Formula  System  Theory  Closest C(ads)–Mo(surf) contact [Å]  Closest O(ads)–Mo(surf) contact [Å]  C–H bond distance in the adsorbate [Å]  C–O bond distance in the adsorbate [Å]  O–H bond distance in the adsorbate [Å]
CHOH* on CH₂CHCH₂-precovered Mo(321), 2.7 CH₂CHCH₂ nm⁻²  1.11 nm² cell  rev-vdW-DF2  2.17  2.27  1.11  1.50  1.00